{"formula": "NbS3Se3Ta3", "sg": "Pm, No. 6", "xc": "BEEF-vdW", "density of states within about 0.4 eV of the Fermi energy [states/eV per atom]": 0.433, "enthalpy of mixing ΔH_mix from the Pm end members Nb4Se3S3 and Ta4Se3S3 [meV per atom]": -5.183}
{"formula": "Nb-V-Al compound Nb2V3Al", "sg": "R-3m, No. 166", "case": "vanadium-site hafnium (Hf_V), 1/12 substitution", "xc": "HSE06", "density of states within about 0.4 eV of the Fermi energy [states/eV per atom]": 0.717}
{"formula": "Mg4Pt5Al", "sg": "P4/mmm", "case": "neutral Mg-on-Pt antisite (site 1 of 3), 40-atom cell", "xc": "HSEsol", "density of states within about 0.4 eV of the Fermi energy [states/eV per atom]": 0.202}
{"formula": "Ca2Rh", "sg": "Fm-3m", "case": "Pb substituting for Rh, 1 in 16", "xc": "HSE12s", "density of states within about 0.4 eV of the Fermi energy [states/eV per atom]": 0.458}
{"formula": "Ba-La-Ag compound BaLa3Ag4", "sg": "P4/mmm, No. 123", "case": "neutral missing silver atom (V_Ag), 32-atom host supercell", "xc": "PBEsol", "density of states within about 0.4 eV of the Fermi energy [states/eV per atom]": 1.054}
{"formula": "C3N4Zr7", "sg": "Cm, No. 8", "xc": "r2SCAN+D3(BJ)", "density of states within about 0.4 eV of the Fermi energy [states/eV per atom]": 0.228}
{"formula": "barium magnesium germanide BaMg4Ge3", "sg": "P4/mmm, No. 123", "case": "neutral missing germanium atom (V_Ge) (8-fold site), 32-atom host supercell", "xc": "r2SCAN+SOC", "density of states within about 0.4 eV of the Fermi energy [states/eV per atom]": 0.216}
{"formula": "perovskite LaO3Ti", "sg": "Pnma, No. 62", "xc": "HSE06", "remark": "doubtful: the cell isn't fully relaxed", "density of states within about 0.4 eV of the Fermi energy [states/eV per atom]": 0.308}